First-principles data

r2SCAN+D3(BJ) predicts that a (010)-oriented AgAu2Pt3 surface [No. 38] (8.3 Å slab) (remark: doubtful) has a density of states N(E) averaged over approximately E_F ± 0.2 eV of 0.619 states/eV per atom.
DFT (PBEsol) predicts that a (110)-oriented Ni2Fe surface [No. 47] (8.1 Å slab) has a density of states N(E) averaged over approximately E_F ± 0.2 eV of 1.035 states/eV per atom, a DOS spin polarization near E_F of -73.26 % and a max. atomic spin moment m_s of 2.825 μ_B.
DFT (r2SCAN) predicts that a (111)-oriented delta-titanium dihydride surface (17.9 Å slab) has a density of states N(E) averaged over approximately E_F ± 0.2 eV of 0.615 states/eV per atom.
DFT (PBE) predicts that the (11-20) surface plane of TaN (tantalum mononitride) [No. 187] (4.4 Å slab) has a density of states N(E) averaged over approximately E_F ± 0.2 eV of 1.053 states/eV per atom.
PBE+D3(BJ) predicts that a sheet of ScSbSeTe2 [No. 160] (number of layers: 3) has a density of states N(E) averaged over approximately E_F ± 0.2 eV of 0.222 states/eV per atom.
DFT (PBEsol) predicts that the (11-20) surface of Nb2CO [P-6m2] (9.0 Å film) has a density of states N(E) averaged over approximately E_F ± 0.2 eV of 0.648 states/eV per atom.
DFT (PBEsol) gives the (010) surface of TaNb3Ru4 [Cmmm] (11.9 Å film) a density of states N(E) averaged over approximately E_F ± 0.2 eV of 0.872 states/eV per atom.
DFT (PBE) predicts that a (100)-oriented Ni2Co2Fe surface [No. 12] (3.5 Å slab) has a density of states N(E) averaged over approximately E_F ± 0.2 eV of 1.338 states/eV per atom, a DOS spin polarization near E_F of -75.43 % and a max. atomic spin moment m_s of 2.813 μ_B.
DFT (PBEsol) gives In2CuAu [No. 164] a density of states N(E) averaged over approximately E_F ± 0.2 eV of 0.421 states/eV per atom and a mean magnitude of the group velocity on the Fermi surface of 10.23 10⁵ m/s.
DFT (PBE) predicts that the (110) surface of beta-LiPb [Pm-3m] (7.6 Å film) (remark: doubtful) has a density of states N(E) averaged over approximately E_F ± 0.2 eV of 0.363 states/eV per atom.
DFT (PBE) predicts that a (101)-oriented Mn2CsP2 surface [No. 139] (11.1 Å slab) has a density of states N(E) averaged over approximately E_F ± 0.2 eV of 0.564 states/eV per atom, a DOS spin polarization near E_F of -47.94 % and a max. atomic spin moment m_s of 2.933 μ_B.
DFT (PBEsol) predicts that a (11-20)-oriented L1₁-ordered CuPt surface (9.5 Å slab) has a density of states N(E) averaged over approximately E_F ± 0.2 eV of 0.587 states/eV per atom.